DFT results

compound; symmetry; case; functional; surface energy [J/m2]
monoclinic strontium orthotitanate(100); No. 14; -; r2SCAN meta-GGA; 0.79
cubic Mo₃V(100); No. 225; -; r2SCAN meta-GGA; 3.70
tetragonal Zn₂Mn₆N(001); No. 139; -; r2SCAN meta-GGA; 1.45
rhombohedral TiBe₂O₄(21-31); No. 148; -; r2SCAN meta-GGA; 1.10
trigonal Cu₃Ni₂Mg₃Sb₃(10-12); No. 156; spin-paired calculation; r2SCAN meta-GGA; 0.86
NbNiIr; Imm2; (001) surface, no spin; r2SCAN meta-GGA; 2.62
orthorhombic MoZrSi(102); No. 62; -; r2SCAN meta-GGA; 2.56
tetragonal Pd₂LuSi₂(112); No. 139; -; r2SCAN meta-GGA; 1.44